First-principles data

| Formula | System | Functional | Minimum center–ligand bond length r(Co–N) [Å] | max. central atom-ligand distance d(Co-N) [Å] | Narrowest N–Co–N angle [°] | Widest N–Co–N angle [°] |
|---|---|---|---|---|---|---|
| gaseous Co(tBu-dad)2⁻ | triplet, anion of: bis(1,4-di-tert-butyl-1,4-diazabutadiene)cobalt | ωB97X-D3(BJ) | 1.951 | 2.036 | 82 | 124 |